First-principles data

With r2SCAN meta-GGA, we obtain for tetragonal HfTiCoIn (P4mm) a Hf local moment of 0.04 Bohr magnetons, a Ti local moment of 0.36 Bohr magnetons and a Co local moment of 1.64 Bohr magnetons.
Calculations on rhombohedral TlSnCl3 (R-3) with r2SCAN+rVV10 yield a mn* parallel to the (001) plane of 1.4 m_e and an effective electron mass in the c direction of 0.83 m_e.
With r2SCAN meta-GGA, we obtain for hexagonal Y3Mg3NiPt2 (P-62m) a nearest-neighbour bond length d(Mg–Ni) of 2.66 angstrom, a nearest-neighbour bond length d(Mg–Pt) of 2.86 angstrom and a nearest-neighbour bond length d(Y–Pt) of 2.99 angstrom.
Calculations on trigonal CaLaPt2Ga2 (P-3m1) with r2SCAN meta-GGA yield a 5d-projected electron count per La site in the occupied bands of 2.0, a La 5d-band center vs. EF (occupied states) of -2.80 eV, a 4f-projected electron count per La site in the occupied bands of 0.2, a La 4f-band center vs. EF (occupied states) of -2.08 eV, a 5d-projected electron count per Pt site in the occupied bands of 9.0 and a Pt 5d-band center vs. EF (occupied states) of -3.39 eV.
Calculations on rhombohedral LaPt2Zn (R-3m) with r2SCAN meta-GGA yield a N_5d(EF) of La in states/(eV·La atom) of 0.40, a N_4f(EF) of La in states/(eV·La atom) of 0.048, a N_5d(EF) of Pt in states/(eV·Pt atom) of 0.12 and a N_3d(EF) of Zn in states/(eV·Zn atom) of 0.008.
Calculations on CeAuSb2 (P4/nmm) with r2SCAN+rVV10 yield a DOS at EF with SOC of 0.48 per eV per atom.
Calculations on cubic Sr2ScSnO6 (Fm-3m) with r2SCAN meta-GGA yield a N(EF) of 0.43 per eV per atom.
With r2SCAN+U, we obtain for monoclinic Sr2ScWO6 (P21/c) an energy offset ΔE to the next same-spin valence band of 0.00 eV.
With r2SCAN meta-GGA, we obtain for Ca3RhGa3Ge2 (P-62m) a N_3d(EF) of Ca in states/(eV·Ca atom) of 0.48, a N_4d(EF) of Rh in states/(eV·Rh atom) of 0.60, a N_4s(EF) of Ga in states/(eV·Ga atom) of 0.079, a N_4p(EF) of Ga in states/(eV·Ga atom) of 0.66, a N_4s(EF) of Ge in states/(eV·Ge atom) of 0.020 and a N_4p(EF) of Ge in states/(eV·Ge atom) of 0.49.
With r2SCAN+rVV10, we obtain for Y6Sn2SbTe3 (C2/m) an average volume per atom of 29.7 Å3/atom.
With HSE06 hybrid DFT, we obtain for rhombohedral Mg2ZnWO6 (R3) a calculated band gap Eg of 4.56 eV.
Calculations on rock-salt ThSe with r2SCAN+rVV10 yield a CIELAB lightness L* of 83, a CIELAB red-green coordinate a* of 0.00, a colour coordinate b* of 40 and a CIE 1976 a,b chroma of 40.
With r2SCAN meta-GGA, we obtain for monoclinic Li5V2N5 (C2/m) an E_form of -0.95 eV/atom.
With r2SCAN shifted to the HSE06 gap + SOC, we obtain for tetragonal Bi2MoO6 (I-42m) an absorption threshold for vertical transitions at α = 1 μm⁻¹ of 3.32 eV, a calculated excess of the optical onset over the energy gap of 0.02 eV, an absorption threshold for vertical transitions at α = 10 μm⁻¹ of 3.57 eV, a direct absorption coefficient at 589 nm of 0.00 per μm and an ideal PCE at 0.5 μm absorber thickness (direct transitions only) of 2.0 %.
Calculations on hexagonal Zr4AuC2S (P-6m2) with r2SCAN meta-GGA yield a N_4d(EF) of Zr in states/(eV·Zr atom) of 0.66, a N_5d(EF) of Au in states/(eV·Au atom) of 0.088, a N_2p(EF) of C in states/(eV·C atom) of 0.10 and a N_3p(EF) of S in states/(eV·S atom) of 0.040.
With r2SCAN+U+rVV10, we obtain for monoclinic C4H12N2O6V2 (P21/c) a hull distance of 138 meV per atom and a ρ_calc of 2.09 g cm⁻³.
Calculations on Ba2SrPt9 (R-3m) with r2SCAN meta-GGA yield a reflectivity for light of wavelength 450 nm of 52 %, a reflectivity for light of wavelength 550 nm of 56 %, a reflectivity for light of wavelength 633 nm of 60 % and a reflectivity for light of wavelength 650 nm of 60 %.
Calculations on tetragonal CrPd6Sn (P4/mmm) with r2SCAN meta-GGA yield an incompressibility of 166 GPa.
Calculations on tetragonal Pb12Ta9O20F29 (I4/m) with r2SCAN meta-GGA yield an average partial charge on lead by Bader partitioning of 1.61 e, an average partial charge on tantalum by Bader partitioning of 3.10 e, an average partial charge on oxygen by Bader partitioning of -1.23 e and an average partial charge on fluorine by Bader partitioning of -0.78 e.
Calculations on tetragonal MgMn2Ni9 (P4/mmm) with r2SCAN meta-GGA yield a Re(ε) at 633 nm of -1.8 and an imaginary part of the dielectric function at 633 nm of 32.
With r2SCAN + SOC, we obtain for trigonal Li2TeBr6 (P-31m) a valence-band spin splitting Δv of 0.00 meV, a spin-splitting parameter α of the valence band of 0.00 eV Å, a CB split-off energy of 0.56 eV, a conduction-electron spin splitting of 0.00 meV and a linear spin-splitting coefficient of the conduction band of 0.00 eV Å.
Calculations on orthorhombic Ti6Fe5Ru (Immm) with r2SCAN meta-GGA yield a magnetic moment per atom of 0.00 μ_B/atom.
Calculations on zircon-type YbAsO4 with r2SCAN meta-GGA yield a magnetic moment per atom of 0.00 μ_B/atom.
Calculations on orthorhombic RbSrPO4 (Pnma) with r2SCAN meta-GGA yield a C11 of 134 GPa, a C12 of 38.3 GPa, a C13 of 25.2 GPa, a C22 of 117 GPa, a C23 of 50.1 GPa and a C33 of 106 GPa.
With r2SCAN+rVV10 shifted to the HSE06 gap, we obtain for Cs2N2S (C2/c) a refractive index extrapolated to infinite wavelength of 2.11, an ε∞ of 4.46, an index of refraction n for 589 nm light of 2.64, a double refraction at long wavelengths of 0.027, a Δn(589 nm) of 0.098 and an absorption threshold for vertical transitions at α = 1 μm⁻¹ of 2.36 eV.
Calculations on rhombohedral AgTaF6 (R-3) with r2SCAN meta-GGA yield a C11 of 17.6 GPa, a C12 of 3.4 GPa, a C13 of 10.3 GPa, a C33 of 19.4 GPa, a C44 of 10.9 GPa and a C14 of -5.8 GPa.
With r2SCAN meta-GGA, we obtain for the 119Sn Mössbauer spectrum of Ca8RhSn2 (C2/m) a tin isomer shift referenced to SnO2 or CaSnO3 of 1.83 mm/s, a Sn Mössbauer ΔEQ of 0.51 mm/s, an electric field gradient Vzz at Sn of 5.42 ×10²¹ V/m² and a (Vxx − Vyy)/Vzz at the Sn site of 0.97.
With r2SCAN meta-GGA, we obtain for orthorhombic Li2SnTeO6 (Pnn2) a C11 of 144 GPa, a C12 of 41.3 GPa, a C13 of 73.0 GPa, a C22 of 271 GPa, a C23 of 93.7 GPa and a C33 of 214 GPa.
Calculations on Zr6AgC4 (Cmcm) with r2SCAN meta-GGA yield an electric field gradient Vzz at Ag of -9.25 ×10²¹ V/m² and a (Vxx − Vyy)/Vzz at the Ag site of 0.85.
Calculations on triclinic Y2Cr3O12 (P-1) with r2SCAN shifted to the HSE06 gap yield a refractive index extrapolated to infinite wavelength of 2.22, an ε∞ of 4.91, an index of refraction n for 589 nm light of 2.33, a double refraction at long wavelengths of 0.051, a Δn(589 nm) of 0.050 and an Abbe value of 14.
Calculations on BaNiAuP (P4/nmm) with r2SCAN meta-GGA yield a nearest-neighbour bond length d(Ni–P) of 2.25 angstrom, a distance between nearest gold atoms of 2.77 angstrom and a nearest-neighbour bond length d(Ba–P) of 3.27 angstrom.
Calculations on rhombohedral Cs2Cu3HfF12 (R-3m) with r2SCAN shifted to the HSE06 gap yield a refractive index extrapolated to infinite wavelength of 1.48, an ε∞ of 2.18, an index of refraction n for 589 nm light of 1.49, a double refraction at long wavelengths of 0.072, a Δn(589 nm) of 0.080 and an Abbe value of 65.